First-principles data

Q: What does r2SCAN give for W2V2Ge3Si5 [P4mm, #99]?
A: The phonon-induced electrical resistivity parallel to the basal plane at 300 K is 14.67 μΩ·cm, the phonon-limited resistivity along the c axis at 300 K is 33.55 μΩ·cm, the electron-phonon mass enhancement parameter λ is 0.202 and the electron mean free path λ (300 K) is 11.14 nm.

Task: estimate the HSE06 result for MnGe4SSe4 [R3m] (remark: not the ground state).
Answer: orientationally averaged effective hole mass (harmonic average) 0.479 m0 and maximum spin magnetic moment on a single atom 4.539 Bohr magnetons